First-principles data

When gaseous MnCp(CO)(PF3)⁻ (doublet, anion of: carbonyl(cyclopentadienyl)(trifluorophosphine)manganese) is calculated with ωB97X-D3(BJ), the length of the shortest bond between central Mn and ligand C is 1.759 Å, the longest centre–ligand distance r_max(Mn–C) is 2.215 Å, the R_Mn–P is 2.031 Å, the C–Mn–Cp bond angle is 134 deg, the angle between the Mn–C and Mn–P bonds is 90 deg and the Cp–Mn–P bond angle is 136 deg.
We ran ωB97X-D3(BJ) on gaseous MnCp(CO)(NH3)⁺ (sextet, cation of: ammine(carbonyl)(cyclopentadienyl)manganese) (remark: a ground state's spin is unsure) and found that its length of the shortest bond between central Mn and ligand C is 2.310 Å, its longest centre–ligand distance r_max(Mn–C) is 2.421 Å, its R_Mn–N is 2.178 Å, its C–Mn–Cp bond angle is 118 deg, its angle between the Mn–C and Mn–N bonds is 99 deg and its Cp–Mn–N bond angle is 143 deg.